Calculated properties

ordered Sn0.125Ge0.625Si0.25 in Cmm2 by GFN1-xTB (tight binding) → lowest Γ-point phonon frequency excluding acoustic modes (imaginary reported as negative) 48.12 cm-1